Calculated properties

HSE06 run on LaIrRhSnP(100) slab (space group P4/nmm, #129), film 6.2 angstroms in thickness (remark: doubtful: it includes the strain energy of another functional's geometry) finished: specific surface energy = 1.17 J/m²
HSE06 run on InGaSe3 (space group Cc), (010) surface, 17.9 Å film finished: specific surface energy = 0.30 J/m²
HSE03 run on AgBiSF2(100) slab (space group Cmcm, #63), film 7.6 angstroms in thickness (remark: doubtful: it includes the strain energy of another functional's geometry) finished: specific surface energy = 0.17 J/m²
r2SCAN+D4 run on MgZn4Se4Te(010) slab (space group Imm2, #44), film 8.2 angstroms in thickness (remark: doubtful: it includes the strain energy of another functional's geometry) finished: specific surface energy = 0.49 J/m²
HSE06 run on Ti2V4W3(0001) slab (space group P-3m1, #164), film 8.0 angstroms in thickness (remark: doubtful: it includes the strain energy of another functional's geometry) finished: specific surface energy = 3.02 J/m²
PBEsol run on Y4SeS2(10-11) slab (space group R-3m, #166), film 6.6 angstroms in thickness finished: specific surface energy = 1.23 J/m²
PBEsol run on Mn2Zn5(110) slab (space group C2/c, #15), film 8.6 angstroms in thickness (remark: not the ground state) finished: specific surface energy = 1.48 J/m²
optB88-vdW run on HfGaAl(001) slab (space group P4/nmm, #129), film 7.0 angstroms in thickness (remark: doubtful: it includes the strain energy of another functional's geometry) finished: specific surface energy = 1.65 J/m²
r2SCAN run on Cu2ZnI4(101) slab (space group I-42m, #121), film 10.6 angstroms in thickness finished: specific surface energy = 0.12 J/m²
HISS+SOC run on Hg3ZnS4 (space group Cm), (010) surface, 6.1 Å film (remark: doubtful: it includes the strain energy of another functional's geometry) finished: specific surface energy = 0.32 J/m²
r2SCAN+rVV10 run on double perovskite Sr2CoWO6(100) slab (space group I4/m, #87), film 11.0 angstroms in thickness (remark: not the ground state) finished: specific surface energy = 1.45 J/m²
r2SCAN+rVV10 run on Ba2NiO4(001) slab (space group I4/mmm, #139), film 6.4 angstroms in thickness finished: specific surface energy = 0.50 J/m²
HSE06 run on CaTiN2 (space group Pmmn), (100) surface, 9.0 Å film finished: specific surface energy = 1.31 J/m²
PBEsol run on La3Pd2NiSn3(10-10) slab (space group P-62m, #189), film 13.1 angstroms in thickness finished: specific surface energy = 1.18 J/m²
r2SCAN run on PuTe2(100) slab (space group P4/nmm, #129), film 10.9 angstroms in thickness (remark: doubtful: it includes the strain energy of another functional's geometry) finished: specific surface energy = 0.50 J/m²
r2SCAN run on CdZn2O3 (space group Cc), (010) surface, 5.0 Å film finished: specific surface energy = 1.07 J/m²
HSE06 run on CoSn4 (space group I41/acd), (001) surface, 5.8 Å film (remark: doubtful: it includes the strain energy of another functional's geometry) finished: specific surface energy = 0.59 J/m²
HSE06 run on Y6CuSe3S2(010) slab (space group C2/m, #12), film 11.9 angstroms in thickness (remark: doubtful: it includes the strain energy of another functional's geometry) finished: specific surface energy = 0.95 J/m²
r2SCAN run on LaYCu2(110) slab (space group Fm-3m, #225), film 5.0 angstroms in thickness finished: specific surface energy = 0.92 J/m²
r2SCAN run on BeHg5Te6(010) slab (space group Cm, #8), film 13.5 angstroms in thickness finished: specific surface energy = 0.13 J/m²
LDA+U run on alpha-AgVO3(001) slab, film 5.3 angstroms in thickness (remark: doubtful: it includes the strain energy of another functional's geometry) finished: specific surface energy = 0.64 J/m²
PET-OMat-S (machine-learned potential) run on BaHfAs2(11-20) slab (space group P63/mmc, #194), film 10.0 angstroms in thickness finished: specific surface energy = 0.69 J/m²
HSE06 run on Cu2Sn3(0001) slab (space group P63/mmc, #194), film 18.8 angstroms in thickness (remark: doubtful: it includes the strain energy of another functional's geometry) finished: specific surface energy = 0.62 J/m²
r2SCAN run on LaScAgGa (space group F-43m), (110) surface, 7.6 Å film finished: specific surface energy = 0.99 J/m²
PBEsol run on Sr2CuGe2(010) slab (space group C2/m, #12), film 8.7 angstroms in thickness finished: specific surface energy = 0.90 J/m²
PET-MAD-S 1.6 (machine-learned potential) run on In4GaAs5(100) slab (space group I-4, #82), film 19.0 angstroms in thickness finished: specific surface energy = 0.92 J/m²
optB88-vdW run on HfAg3 (space group P4/nmm), (100) surface, 9.6 Å film (remark: doubtful: it includes the strain energy of another functional's geometry) finished: specific surface energy = 1.56 J/m²
HSE06 run on Na2ThF6(11-20) slab (space group P-31m, #162), film 8.4 angstroms in thickness finished: specific surface energy = 0.55 J/m²
LDA run on TiRuRhZn (space group F-43m), (110) surface, 4.3 Å film (remark: doubtful: it includes the strain energy of another functional's geometry) finished: specific surface energy = 2.59 J/m²
r2SCAN+rVV10 run on Rh3Pd(100) slab (space group I4/mmm, #139), film 3.8 angstroms in thickness (remark: doubtful: it includes the strain energy of another functional's geometry) finished: specific surface energy = 2.64 J/m²
r2SCAN run on ZrFe4Si2(100) slab (space group P42/mnm, #136), film 3.4 angstroms in thickness (remark: doubtful) finished: specific surface energy = 2.31 J/m²
TM run on TiW2NbO8(010) slab (space group Imm2, #44), film 3.4 angstroms in thickness (remark: doubtful: it includes the strain energy of another functional's geometry) finished: specific surface energy = 1.32 J/m²